[HSE06 on r2SCAN+rVV10 geometries] freestanding (100)-oriented tetragonal Hf₀.₅Zr₀.₅O₂ (P42/nmc) thin film with a thickness of 8 cation layers, pristine surface, alternating planes of hafnium and zirconium, indexed using lattice parameters 3.6, 3.6 and 5.2 Å (remark: this method missed its lab check; it may have no barrier to the lower form; only metastable; the k-mesh can miss a band edge): average bulk-referenced IP of the two surfaces = 7.90 eV
[r2SCAN+rVV10] free-standing ZrO₂ slab (parent phase: polar orthorhombic Pca21, orientation: (010), cation layers: 2), polar axis along c, 2 O per surface replaced by 2 F each, per 27 Å² cell (remark: the same calculation in HSE06 missed its lab check; it may have no barrier to the lower form; only metastable; the k-mesh can miss a band edge): average bulk-referenced IP of the two surfaces = 9.89 eV